Ti₂Si₂MoC₅ in R3m, no. 160, gallium replacing silicon (site 2 of 2), sublattice concentration 1/8 by r2SCAN meta-GGA => mean density of states in a window of roughly ±0.4 eV centred on EF 0.310 states/eV per atom